Simulation summary

Compound; Space group; Functional; Volume per atom [Å³ per atom]
As2FeRhSr; I-4m2; GGA-PBEsol; 18
Cu3AgCd2Ge2Te8; C2; GGA-PBEsol; 29